Compound & Space group & Case & Functional & Result & experimental value \\
\hline
CsCl-type MnRh & - & (110) plane strained biaxially by +2.4%, remaining dimensions unchanged & PBEsol+SOC & N(E) within ~0.2 eV of E_F 0.870 states/eV per atom; maximum local spin moment 3.512 μB; magnitude of the largest atomic orbital magnetic moment 0.026 μB & unstrained MnRh (tetragonal CuAu (L1_0) type, P4/mmm): ordered moment = 2.3 μB (for Mn, 77 K, neutron diffraction) \\
monoclinic WTi3Si3Ge & Pm & - & HISS & N(E) within ~0.2 eV of E_F 0.330 states/eV per atom & - \\
ZrPtPdMg & F-43m & - & DFT-HSE06 & N(E) within ~0.2 eV of E_F 0.490 states/eV per atom; mean Fermi velocity ⟨v_F⟩ 6.736 10⁵ m/s; Voigt–Reuss–Hill shear modulus 38.90 GPa; modulus of elasticity (Hill average) 107.2 GPa; elastic stiffness constant C11 175.0 GPa; elastic stiffness constant C12 130.6 GPa & - \\
tetragonal Mg3Cu2In & P4/mmm & - & DFT-r2SCAN & N(E) within ~0.2 eV of E_F 0.288 states/eV per atom & - \\